First-principles data

SnPd5Se2, ultrathin sheet; HSE06 hybrid DFT; work function: 5.12 eV
CuPdAsO in P4/nmm, (100) face, 5.8 Å film; DFT-LDA; work function: 5.21 eV